DFT results

crystal  system  functional  remark  result
Si(111):F (1 F per top Si)  etch step (*Si)SiF3 + HCl(g) → *SiH + SiClF3(g) (HCl breaking the last Si-Si back bond; once the site has reacted with 2 F2), computational cell spanning 1.15 nm² in the surface plane  HSE06-D3(BJ)//r2SCAN+rVV10  r2SCAN+rVV10 missed its lab check on barriers; a lower path may exist; an adsorbed atom starts beneath the surface; other bonds change too  activation energy from the adsorbed state 1.75 eV; ΔE$_{TS}$ vs. isolated reactants 1.68 eV; ΔE$_{overall}$ (maximum of later-state minus earlier-state energy, incl. desorption) 1.75 eV
gas-phase reaction ZrEt4 + H2S → ZrEt3(SH) + C2H6  -  transition-state theory on CCSD(T)//PBE0-D3(BJ)  not checked against measurements; the barrier from the reactants' complex may be much higher  common logarithm of the pseudo-unimolecular rate constant in s⁻¹ at 200 °C with the co-reactant at 100 Pa 0.4; common logarithm of the pseudo-unimolecular rate constant in s⁻¹ at 300 °C with the co-reactant at 100 Pa 0.6; common logarithm of the pseudo-unimolecular rate constant in s⁻¹ at 400 °C with the co-reactant at 100 Pa 0.7
gaseous Zr(NH2)  name: amidozirconium  CCSD(T)//ωB97X-D3(BJ)  not checked against measurements; not a one-electron transition, so may not be a spectrum's first strong band  anion vertical electron detachment energy (VEDE) 0.52 eV
interstitial H near the interface of Al2O3 on As-terminated In0.5Ga0.5As(001)  9.2 Å into the In0.5Ga0.5As from interface 1, the upper As-terminated (001) face of In0.5Ga0.5As against Al2O3, bonded to 1 As + 1 In at charge +1, bonded to 1 Ga at charge -1  HSE06  one site in one model; this method missed its lab check  isotropic As-75 hyperfine coupling constant of the atom with the largest spin density, charge state 0 392.4 MHz
F⁻ attack on the germanium model cluster GeH$_2$(GeH$_3$)-GeH$_3$ with Ge–Ge bond rupture in aqueous solution  direct mechanism with no adduct intermediate, 3 additional explicit waters, etchant concentration 1 mol/L  LC-ωPBE-D3(BJ)/SMD//B3LYP-D4  this method missed its lab check; the change with temperature is unreliable; ωB97M-V's barriers for Ge and SiGe are far above those from measured etch rates  log10(k$_{Eyring}$/s⁻¹) per bond at 80 °C with 1 mol/L etchant -14.0
β-Si3N4(0001) with 6.0 NH2 and 6.0 NH per nm²  band of the symmetric N-H stretch of weakly hydrogen-bonded NH2 bonded to Si (4 modes per cell) at the reacting site before the step N-MoF5* + N2H4 → N-MoF4(NHNH2)* + HF (earlier: MoF6 binds at N-H and loses F as HF; one surface proton had also moved), 1.5 nm² cell  GGA-PBEsol  -  mean bond distance of the stretching bonds 1.023 Å
gaseous Zr(MeCp)2(OMe)⁻  singlet, anion of: methoxobis(methylcyclopentadienyl)zirconium  ωB97M-V//ωB97X-D3(BJ)  more diffuse functions might bind the anion more  singlet–triplet electronic energy gap (E$_T$ − E$_S$) 0.34 eV
gas-phase Pt(CH$_2$CHCH$_2$)$_2$ + Si$_2$H$_6$ silylation product complex before separation into Pt(CH$_2$CHCH$_2$)(SiH$_3$) and SiH$_3$CH$_2$CHCH$_2$  spin singlet  r2SCAN-D4//ωB97X-D3(BJ)  not checked against measurements  enthalpy relative to the separated reactants at 298 K -107.5 kJ/mol